amorphous InGaZnO4 of low density (5.24 g/cm³), In atom (neighbours O at 2.01, 2.08, 2.09 and 2.11 Å; nearest metal Zn at 3.02 Å; 3.68 Å from the defect) at interstitial H (charge 0; as H on metal; nearest metals Zn at 1.8 Å, Ga at 3.1 Å, Zn at 3.2 Å, In at 3.2 Å and In at 3.3 Å) by LAK on r2SCAN geometries (remark: a learned potential made the glass; this form is never the stable one in HSE06) => s-projected atomic spin population (PAW sphere) 0.000 electrons, p-projected spin density integrated over the atomic PAW sphere 0.000 electrons, d contribution to the atomic spin moment inside the PAW sphere 0.000 electrons